Simulation summary

Calculations on the band of the bend of OH bonded to Si (mixed with the Si-O stretch of OH bonded to Si; motion of the slab's own bonds; 2 modes per cell) at the reacting site before the step Mo(CO)6 → Mo(CO)5* + CO on α-cristobalite SiO2(101) with 4.9 single silanols per nm² (1.6 nm² cell) with DFT (PBEsol) (remark: not checked against measurements; rough, from few k-points) yield an IR intensity per cell summed over both in-plane directions of 220 km/mol.